| Crystal | Symmetry | System | Method | Remark | Result |
|---|---|---|---|---|---|
| otherwise hydrogen-terminated 4H-SiC(0001) surface with steps one bilayer high | - | reaction GeH4(g) → GeH3* + H* (dissociative adsorption; GeH3 goes to the C atom and H to the Si atom) at an atom of a step's edge and the lower terrace's nearest (bare C and bare Si), 2.62 nm² supercell | r²SCAN+rVV10 | - | R(Ge-C) in the transition-state geometry, new bond 3.30 Å; R(H-Si) in the transition-state geometry, new bond 2.24 Å; TS bond length of the Ge–H bond that is cleaved 1.59 Å; lower bound on the TS imaginary frequency 108 cm⁻¹ |
| gas-phase dissociative electron attachment e⁻ + SnMe3(CH2SiMe3) → SnMe2(CH2SiMe3)⁻ + CH3 | - | - | ωB97M-V//ωB97X-D3(BJ) | not checked against measurements | 0 K thermochemical threshold energy 1.23 eV |
| Sb-substituted m-phase HfO2 (P21/c) with a Sb cation fraction of 18.8% and a compensating O-vacancy fraction of 4.69% | - | 0 GPa, Hf26Sb6O61 quasirandom supercell, single configuration | HSE06 on r²SCAN+rVV10 geometries | not checked against measurements | relative energy (polar Pca2_1 phase = 0) -27.0 meV per formula unit |
| Cu2O(100) with 5.6 bridging OH per nm² (a model of copper's native oxide) | - | reaction O-H* + Hf(NMe2)4 → O-Hf(NMe2)3* + HNMe2 (Hf(NMe2)4 = tetrakis(dimethylamido)hafnium) at a full inhibitor layer of bis(dimethylamino)dimethylsilane (bound by SiMe2(NMe2)2 + H* → SiC4H12N* + C2H7N; 1.4 per nm²), less one molecule per cell,, 1.43 nm² cell | rev-vdW-DF2//r²SCAN+rVV10 | not checked against measurements; an unconfirmed saddle | transition-state energy referenced to the reactants at infinite separation -1.12 eV; activation barrier relative to the adsorbed state 0.09 eV |
| bare (0001) face of ruthenium | - | RuO4 adsorbed on a full inhibitor layer of bis(dimethylamino)dimethylsilane (bound by SiMe2(NMe2)2 → SiC6H17N2* + ½ H2; 1.9 per nm²), surface cell area 1.57 nm² | transition-state theory on rev-vdW-DF2//r²SCAN+rVV10 | not checked against measurements; the adsorbed precursor is ionized, so this holds only at about one per cell; with estimated vibrations | activation energy for molecular desorption from the Arrhenius equation at 250 °C 1.19 eV; log10 of the molecular desorption rate constant in s⁻¹ at 150 °C 1.2; log10 of the molecular desorption rate constant in s⁻¹ at 250 °C 4.0; log10 of the molecular desorption rate constant in s⁻¹ at 350 °C 5.8 |
| Si0.5Ge0.5(100)-(2×1) surface, each dimer atom capped by one F | - | etch step F2(g) → F (on a further Si and a further Ge) + F (on its neighbour Ge), with the surface's Si-Ge parted (the first reaction of F2 near the Ge-Ge back bond of (*Ge)2(*SiF)GeF), 1.22 nm² supercell | transition-state theory on rev-vdW-DF2//r²SCAN+rVV10 | r2SCAN+rVV10 missed its lab check on barriers; another bond may react more easily; one random arrangement of the alloy | log10(rate/s⁻¹) per free site, from the gas at 1 Torr and 250 °C 4.4; log10(rate/s⁻¹) per free site, from the gas at 1 Torr and 600 °C 4.0 |
| Al3Sc | Pm-3m | freestanding 1.18 nm thick membrane with (111) surface orientation, made, thickness: 5 atomic layers, top-side adsorbate: ordered O at 3.5 atoms/nm², temperature: 300 K, transport direction: [1-21] | RPBE on rescaled r²SCAN geometries | not checked against measurements | ballistic conductance per unit width 4.74 G₀/nm; ballistic conductance per unit cross-sectional area 0.308 ×10¹⁵ S/m²; per-area ballistic conductance ratio (G/A)/(G/A)_bulk 0.553; electrical conductivity normalized to the bulk value for the same constant relaxation time 0.267; ballistic conductance relative to the clean film along the same crystal direction 0.902 |
| Ga2O3 (amorphous) | - | O atom (neighbours Ga at 1.88 Å (which has 4 O), Ga at 1.89 Å (4 O), Ga at 1.95 Å (5 O); 1.97 Å from the defect) at an O vacancy (charge +2; the missing O was bonded to 2 Ga; nearest metals Ga at 2.4 Å, Ga at 2.7 Å, Ga at 3.0 Å, Ga at 3.3 Å and Ga at 3.5 Å) | r²SCAN with a full core hole | such values missed their lab check; a learned potential made the glass | change in oxygen K-edge X-ray absorption onset energy from that of the same atom without the defect -0.24 eV; centre-of-gravity shift of the O K-edge absorption spectrum with respect to the same atom in the defect-free cell -0.36 eV |
| gas-phase reaction GeCl3(NHEt) → GeCl3(NH2) + C2H4 | - | - | ωB97M(2)//PBE0-D3(BJ) | not checked against measurements | enthalpy of activation at 298 K (one step) 303.2 kJ mol⁻¹ |
| B + P system (two neutral atoms in free space) | - | lowest of the calculated electronic states | scalar-relativistic r²SCAN | - | ε_HOMO(R = 1.3 Å) -7.30 eV; ε_HOMO(R = 1.4 Å) -6.99 eV; ε_HOMO(R = 1.5 Å) -6.68 eV |
| Ga2Al≡N• dangling-bond center near the Al2O3/Al0.25Ga0.75N(0001) interface | - | 1.1 Å into the Al0.25Ga0.75N from interface 2, the N face, (000-1), of Al0.25Ga0.75N against Al2O3, total charge 0, reaction: N-H + H′2 → N-H′ + HH′ | r²SCAN+rVV10 | one path at one site in one model; not checked against measurements | forward energy barrier 2.59 eV; reverse reaction barrier 2.59 eV; energy of the final state relative to the initial state 0.00 eV |
| bare Mo(110) | - | Cl atom (bonded to Si, and to Mo of the surface; one of 2 alike) of intact adsorbed Si(nPr)Cl3, coverage 0.89 per nm² | PBEsol ΔSCF on r²SCAN+rVV10 geometries | its lab check passed, but had no case like this; at best metastable, as a reacted form is lower | Cl 2p3/2 BE (vs. EF, one-point calibration to experiment) 200.50 eV |
| monoclinic P21/c ZrO2 co-doped with Ba (6.25%) and Mo (6.25%) on the cation sublattice | - | 0 GPa, Zr28Ba2Mo2O64 quasirandom supercell, single configuration | r²SCAN+rVV10 | the monoclinic phase is strongly distorted | monoclinic β angle 97.2 degrees; volume per cation 36.42 Å^3 |
| initially bare TiN(100), then modified (N replaced by 2 O: 2.8 per nm²) | - | recoil ejection of TiO from the surface, kick along the outward normal to the group TiO as a whole, which has 3 Ti-N and 2 Ti-O bonds to the surface and whose Ti lies 1.64 Å below the highest atom, 0.71 nm² cell at 0 K | r²SCAN+rVV10 on r²SCAN geometries | not checked against measurements | frozen-geometry removal energy E_rem of neutral TiO 7.25 eV |
| amorphous Si2N2O | - | reaction Si-O + HBr → Si-Br + H-O of one molecule with one Si-O bond, at one 1.6 Å bond picked as typical, with the attacked Si bonded to 3 O and 1 N, and the leaving O to 2 Si at an angle of 145° to the bond | r²SCAN on r²SCAN+rVV10 geometries | barely checked against measurements; a learned potential made the glass; other bonds change too; probably about 0.2 eV too low, to judge by coupled cluster on molecules; the attacked bond doesn't fully break | transition-state energy relative to the gas-phase molecule and pristine glass 4.31 eV; barrier height from the molecule's lowest-energy configuration adjacent to the bond 1.01 eV |
| amorphous indium gallium zinc oxide with an atomic ratio of In:Ga:Zn = 5:1:6 | - | O atom (bonded to 3 In and 2 Zn; 2.49 Å from the defect) at interstitial H (charge +1; as a hydroxyl; nearest metals Zn at 2.2 Å, Zn at 2.5 Å, In at 2.6 Å, In at 2.7 Å and Ga at 2.9 Å) | r2SCAN | not checked against measurements; a learned potential made the glass; without the cell's charged background, about 0.2 eV higher per unit of positive charge; with the core hole its sign may differ | O 1s XPS binding energy shift (initial-state approximation) referenced to the mean of all O sites in the defect-free film 0.04 eV; ΔEB(O 1s, initial state) with respect to the same site in the defect-free cell 0.10 eV |
| first transition state in the aqueous cleavage of the Si-C bond of Si(CH2SiH3)2(OH)-CH2SiH3 (a cluster model of SiC or SiCO) by F⁻ | - | 3 further explicit waters, etchant at 1 mol/L, associative path; at this point: Si-F forms | B3LYP-D4/C-PCM | - | internuclear distance of the scissile Si–C bond to the leaving group 1.880 Å; magnitude of the imaginary vibrational frequency 91 cm⁻¹; interatomic distance r(Si-F) for the developing bond 2.225 Å; forming bond–leaving group bond angle 83 degrees |
| inverse perovskite Sc3InC | - | geometry optimized at the r²SCAN level | r²SCAN + Boltzmann transport with a constant mean free path | this method missed its lab check; its Fermi surface is small, so slight doping could change this greatly | weak-field ordinary Hall coefficient at 295 K -147 ×10⁻¹⁰ m³/C |
| InGaZnO4 | P2/m | pair made of a substitutional aluminum impurity at the gallium site and a gallium vacancy, Ga and Zn ordered in rows, charge -2, spin 1/2, about Cs symmetry, nucleus: In with 6 O at 2.16 to 2.24 Å, 3.08 Å from the atom with the most spin | HSE06 | the isotropic part lacks core polarization | smallest-magnitude principal value of the ¹¹⁵In hyperfine tensor -14.3 MHz; principal ¹¹⁵In hyperfine coupling constant of intermediate magnitude -14.6 MHz; largest-magnitude principal component of the indium-115 hyperfine interaction -16.4 MHz |
| a-HfO2 with an OH site density of 6.7 sites/nm² | - | tetrakis(dimethylamido)hafnium adsorbed on a full inhibitor layer of butylphosphonic acid (bound by BuPO3H2 + OH* → PC4H10O3* + H2O; 3.3 per nm²), less one molecule per cell,, surface cell area 1.19 nm² | HSE06-D3(BJ)//r²SCAN+rVV10 | not checked against measurements; one patch of a glass that a learned potential made | adsorption energy for molecular (undissociated) adsorption, negative if favourable -1.09 eV |
| CHCC/NiAl(110) with mixed Al/Ni termination | - | - | rev-vdW-DF2 | this method missed its lab check | formation energy w.r.t. CH4(g) + H2(g) 5.10 eV |
| He + Rb system (two neutral atoms in free space) | - | Rb → He (at rest), vs. E_lab, classical scattering on the repulsive part of V(r), lowest state found | scalar-relativistic r²SCAN | not checked against measurements | nuclear stopping cross-section εn at an incident energy of 2235 eV 323 eV Å²; nuclear stopping cross-section εn at an incident energy of 6706 eV 454 eV Å²; nuclear stopping cross-section εn at an incident energy of 22353 eV 551 eV Å²; nuclear stopping cross-section εn at an incident energy of 67059 eV 572 eV Å² |
| gas-phase reaction Hf(CH3O)(MeCp)2(CH3) + C6H5OH → Hf(OC6H5)(CH3O)(MeCp)2 + CH4 | - | second reactant: a molecular model of a phenolic hydroxyl; surface modeled: an oxidised carbon mask, or a resist | r²SCAN-D4//ωB97X-D3(BJ) | not checked against measurements | activation enthalpy at 298 K relative to the separated reactants on the singlet surface 17.7 kJ mol⁻¹ |
| the gas-phase dissociative electron attachment e⁻ + GaCl(NH3) → GaCl⁻ + NH3 | - | - | r²SCAN-D4//ωB97X-D3(BJ) | not checked against measurements | 0 K thermochemical threshold energy 0.10 eV |
| Si(100)-(2×1), with one H on each dimer atom | - | reacted MoO2Cl2 (split into Cl2HMoO (with H from the slab, on Si) and O (on Si)), coverage 0.85 per nm² | r²SCAN on r²SCAN+rVV10 geometries | other products may be lower | vacuum level with the adsorbate relative to that of the adsorbate-free surface 0.27 eV |
| the reaction Ti(N(CH3)2)3(Cp)* → Ti(N(CH3)2)3* + (Cp)* on Si-terminated C54-TiSi2(111) | - | - | harmonic transition-state theory on optB88-vdW//rev-vdW-DF2 | the same calculation in rev-vdW-DF2 missed its lab check on barriers; a much lower path may exist; DFT didn't follow the whole path | log10 of the forward rate constant in s⁻¹ at 200 °C 2.0; log10 of the forward rate constant in s⁻¹ at 300 °C 4.1; log10 of the forward rate constant in s⁻¹ at 400 °C 5.5; log10 of the fraction of gas-phase collisions with the surface that lead to reaction at 300 °C -5.0 |
| a-SiO2 with an OH site density of 4.1 sites/nm² | - | MoO2Cl2 adsorbed on a full inhibitor layer of pyridine (bound by pyridine → pyridine*; 2.1 per nm²), less one molecule per cell,, surface cell area 1.45 nm² | r²SCAN+rVV10 | one patch of a glass that a learned potential made; the slab has a lower form | minimum O(molecule)–H(surface) distance 1.76 Å; shortest molybdenum–nitrogen distance, from the molecule to an inhibitor 2.27 Å; Δz of the precursor's Mo from the undisturbed layer's top heavy atom, positive above it -1.1 Å; adsorbate net charge from Bader analysis -0.16 e |
| the gas-phase abstraction TaBr5 + H → TaBr4 + HBr | - | - | PBE0-D3(BJ)//ωB97X-D3(BJ) | the same calculation in ωB97M-V missed its lab check on activation energies; strong spin-orbit coupling is left out | enthalpy barrier at 298 K with respect to the free reactants on the doublet potential energy surface -2.2 kJ mol⁻¹ |
| adsorbate-free In2O3(111) (bixbyite) | - | reaction InCl3* + THF(g) → InCl3(THF)* at a top In atom (originally bonded to 5 O), 1.78 nm² supercell | HSE06-D3(BJ)//r²SCAN+rVV10 | not checked against measurements; a state may be metastable; the last uptake includes an O atom's return to its site | reaction energy of the ligand uptake step -0.84 eV |
| In-substituted AlN in the layered hexagonal phase, kept flat, with In at 16.7% cation-site occupancy | - | lattice-matched in plane to wurtzite (0001), biaxially strained by -2%, one SQS supercell (Al40In8N48) | r2SCAN | the same calculation in HSE06 missed its lab check | calculated band-gap energy (counting any defect levels) 3.07 eV |
| the gas-phase reaction SiH3OC(CF3)(CHC(CF3)(O)) → SiH2OC(CF3)(CHC(CF3)(O)) + H | - | - | a collision-limit estimate on PBE0-D3(BJ) with Lindemann falloff | not checked against measurements | log10 of an upper bound on the rate constant in s⁻¹ at 300 °C, in 100 Pa of N2 1.8 |
| clean NiSi(010) slab (Miller indices referred to the Pnma cell with b shortest) | - | Cl atom (bonded to Al) of intact adsorbed AlCl3, at a coverage of 0.89/nm² | r²SCAN+rVV10 | the thin slab distorts; the surface is metastable, as it has a lower form | length of the Cl–Al bond 2.10 Å; vertical position with respect to the top non-H surface atom prior to adsorption 4.1 Å |